DFT results

crystal & space group & system & theory & remark & result \\
\hline
Ru(0001) (clean surface) & - & reaction RuO4 → RuO3* + O* at a full inhibitor layer of methanesulfonic acid (bound by MeSO3H → CH3SO3* + ½ H2; 5.7 per nm²), 1.57 nm² slab cell, gas phase at 10 Pa & transition-state theory on rev-vdW-DF2//r²SCAN+rVV10 & not checked against measurements; each molecule is taken to wait as the bound ion; from a constrained structure, not a true saddle; includes a rearrangement of the surface; the adsorbed precursor is ionized, so this holds only at about one per cell; the inhibitors move aside, over an unknown barrier; the top may be a constrained point on the way into the layer; with estimated vibrations & lg(k/s⁻¹) for the reaction starting from the adsorbed state, 250 °C -12.5 \\
InN & - & Na atom occupying an In lattice site & HSE06 & - & minimum Na–N interatomic distance in charge state 0 2.32 angstrom; magnitude of the Na displacement from its lattice site for defect charge 0 0.02 angstrom; minimum Na–N interatomic distance in charge state -1 2.31 angstrom; magnitude of the Na displacement from its lattice site for defect charge -1 0.02 angstrom \\
vtms adsorbed on Al-terminated θ-CuAl2(001) & - & vtms: vinyltrimethylsilane, SiC5H12 & rev-vdW-DF2 & this method missed its lab check & binding energy to the surface (negative if bound) -1.48 eV; formation energy w.r.t. CH$_{4}$(g) + SiH$_{4}$(g) + H$_{2}$(g) 1.66 eV \\
rutile TiO$_{2}$ with 1 Ti replaced by Si in a supercell of 8 formula units & - & (001)-oriented film under +2% biaxial strain, space group C2 & PBEsol & not checked against measurements & frequency of the lowest optical mode at Γ in the 24-atom cell without LO-TO splitting 63 cm-1; maximum optical phonon frequency at Γ (24-atom cell, LO–TO splitting neglected) 790 cm-1 \\
CH$_{2}$CHCHCO* dissociation into CH$_{2}$CHCH* and CO* on Ir(211) & - & - & harmonic transition-state theory on r²SCAN+rVV10//rev-vdW-DF2 & the same calculation in rev-vdW-DF2 missed its lab check on barriers; the saddle is mainly another motion than the bond's breaking & base-10 logarithm of the forward reaction rate constant in s⁻¹ at 200 °C 9.9; base-10 logarithm of the forward reaction rate constant in s⁻¹ at 300 °C 10.3; base-10 logarithm of the forward reaction rate constant in s⁻¹ at 400 °C 10.6; log10 of the reverse rate constant in s⁻¹ at 300 °C, per site at unit coverages -1.4; log10 of the reaction probability per gas-surface collision at 300 °C 0.0 \\
Ta2Si & I4/mcm & Ta on Si's site paired with one Si vacancy & RPBE & the same calculation in r2SCAN missed its lab check on diffusion in compounds & effective formation energy at 300 °C and exact stoichiometry 4.88 eV \\
non-crystalline In-Ga oxide of metal composition In:Ga = 1:2 & - & O atom (bonded to 1 In and 2 Ga; to 2 In and 2 Ga without the defect; 2.54 Å from the defect) at an O vacancy (charge +2; the missing O was bonded to 4 Ga; nearest metals Ga at 2.1 Å, Ga at 2.1 Å, Ga at 2.1 Å, Ga at 2.2 Å and Ga at 3.3 Å) & LAK on r²SCAN geometries & such values missed their lab check; a learned potential made the glass; the sign means little, as η is near 1 & ¹⁷O quadrupolar coupling constant C_Q -3.81 MHz \\
amorphous mixed oxide of indium, gallium and zinc in the atomic proportions 4:2:3 & - & Zn atom (bonded to 5 O; 3.16 Å from the defect) at an O vacancy (charge +2; the missing O was bonded to 2 In, 1 Ga and 1 Zn; nearest metals Ga at 2.0 Å, In at 2.1 Å, In at 2.5 Å, Zn at 2.6 Å and Zn at 3.2 Å) & LAK on r²SCAN geometries & such values missed their lab check; a learned potential made the glass & zinc-67 quadrupolar coupling C_Q -14.6 MHz \\